hydrogenated a-SiCN containing 39 atom % H (Si<sub>36</sub>N<sub>22</sub>C<sub>28</sub>H<sub>54</sub> supercell), reaction Si-N + HF → Si-F + H-N of one molecule with one Si-N bond, at one 1.72 Å bond picked as typical, with the attacked Si bonded to 3 N and 1 C, and the leaving N to 1 H and 2 Si at angles of 118° and 128° to the bond, at the transition state | r2SCAN+rVV10 (remark: the glass is a bond-switching model; other bonds change too; the highest of 3 saddles; a higher saddle may lie on the way) | partial charge of the attacked silicon from Bader analysis: 3.04 e | q<sub>Bader</sub>(leaving N): -1.76 e | Bader charge of the fluorine from the molecule: -0.89 e | transferred-H Bader charge: 0.50 e
amorphous SiO2 of ordinary density, built by bond switching, reaction Si-O + NH3 → Si-NH2 + H-O of one molecule with one Si-O bond, at one 1.61 Å bond picked as typical, with the attacked Si bonded to 4 O, and the leaving O to 2 Si at an angle of 146° to the bond, at the transition state | r2SCAN+rVV10 (remark: the glass is a bond-switching model) | partial charge of the attacked silicon from Bader analysis: 3.22 e | q<sub>Bader</sub>(leaving O): -1.50 e | Bader charge of the nitrogen from the molecule: -1.54 e | transferred-H Bader charge: 0.60 e
amorphous Si2N2O, reaction Si-O + HBr → Si-Br + H-O of one molecule with one Si-O bond, at one 1.62 Å bond picked for a low transition state, with the attacked Si bonded to 2 O and 2 N, and the leaving O to 2 Si at an angle of 120° to the bond, with the molecule beside it, before it reacts | r2SCAN+rVV10 (remark: a learned potential made the glass) | partial charge of the attacked silicon from Bader analysis: 3.16 e | q<sub>Bader</sub>(leaving O): -1.63 e | Bader charge of the bromine from the molecule: -0.15 e | transferred-H Bader charge: 0.13 e
amorphous Si-O-C network in which 9% of the atoms are C and none are H (model stoichiometry Si<sub>42</sub>C<sub>10</sub>O<sub>64</sub>), reaction Si-O + H2 → Si-H + H-O of one molecule with one Si-O bond, after reaction at a typical 1.61 Å bond between the Si under attack (4 O neighbors) and the leaving O (2 Si neighbors, bond angle 129°) | r2SCAN+rVV10 (remark: the glass is a bond-switching model; the attacked bond doesn't fully break) | partial charge of the attacked silicon from Bader analysis: 3.15 e | q<sub>Bader</sub>(leaving O): -1.52 e | atoms-in-molecules (AIM) net charge of the molecule's attacking hydrogen: -0.66 e | transferred-H Bader charge: 0.69 e
a-SiOCN containing 11 at.% H (Si<sub>40</sub>O<sub>40</sub>N<sub>18</sub>C<sub>10</sub>H<sub>14</sub> cell), reaction Si-N + HF → Si-F + H-N of one molecule with one Si-N bond, at one 1.73 Å bond picked for a low transition state, with the attacked Si bonded to 3 O and 1 N, and the leaving N to 1 H and 2 Si at angles of 116° and 116° to the bond, at the transition state | r2SCAN+rVV10 (remark: the glass is a bond-switching model; the highest of 2 saddles) | partial charge of the attacked silicon from Bader analysis: 3.22 e | q<sub>Bader</sub>(leaving N): -1.79 e | Bader charge of the fluorine from the molecule: -0.84 e | transferred-H Bader charge: 0.55 e
low-k organosilicate glass (SiCOH) with a 2:3 CH3:Si ratio (Si<sub>27</sub>C<sub>18</sub>O<sub>45</sub>H<sub>54</sub> supercell), reaction Si-CH3 + H2O → Si-OH + CH4 of one molecule with one Si-CH3 bond, prior to the molecule's approach to one 1.84 Å bond taken as typical, where the attacked silicon bonds to 3 O and 1 C and the departing carbon to 3 H and 1 Si, making angles of 110°, 111° and 111° with the bond | r2SCAN+rVV10 (remark: the glass is a bond-switching model) | partial charge of the attacked silicon from Bader analysis: 3.15 e | q<sub>Bader</sub>(leaving C): -0.79 e
SiN:H (Si-rich, amorphous, H content 13 at.%, model Si<sub>52</sub>N<sub>56</sub>H<sub>16</sub>), reaction Si-Si + HF → Si-F + H-Si of one molecule with one Si-Si bond, at one 2.56 Å bond picked for a low transition state, with the attacked Si bonded to 1 H, 2 N and 1 Si, and the leaving Si to 1 N and 3 Si at angles of 89°, 118° and 126° to the bond, at the transition state | r2SCAN+rVV10 (remark: the glass is a bond-switching model; other bonds change too; the highest of 4 saddles; a higher saddle may lie on the way) | partial charge of the attacked silicon from Bader analysis: 2.15 e | q<sub>Bader</sub>(leaving Si): 0.86 e | Bader charge of the fluorine from the molecule: -0.78 e | transferred-H Bader charge: 0.33 e
Si<sub>36</sub>O<sub>75</sub>H<sub>6</sub> model of amorphous SiO<sub>2</sub> with a 1:6 OH-to-Si ratio, reaction Si-OH + HF → Si-F + H2O of one molecule with one Si-OH bond, at one 1.62 Å bond picked for a low transition state, with the attacked Si bonded to 4 O, and the leaving O to 1 H and 1 Si at an angle of 118° to the bond, with the molecule beside it, before it reacts | r2SCAN+rVV10 (remark: the glass is a bond-switching model) | partial charge of the attacked silicon from Bader analysis: 3.25 e | q<sub>Bader</sub>(leaving O): -1.46 e | Bader charge of the fluorine from the molecule: -0.80 e | transferred-H Bader charge: 0.75 e
a-SiC:H with 42 at.% H (modeled as Si<sub>40</sub>C<sub>44</sub>H<sub>60</sub>), reaction Si-C + H2 → Si-H + H-C of one molecule with one Si-C bond, at one 1.94 Å bond picked for a low transition state, with the attacked Si bonded to 3 C and 1 Si, and the leaving C to 1 H and 3 Si at angles of 105°, 111° and 112° to the bond, at the transition state | r2SCAN+rVV10 (remark: the glass is a bond-switching model; other bonds change too) | partial charge of the attacked silicon from Bader analysis: 2.06 e | q<sub>Bader</sub>(leaving C): -1.81 e | atoms-in-molecules (AIM) net charge of the molecule's attacking hydrogen: -0.37 e | transferred-H Bader charge: 0.08 e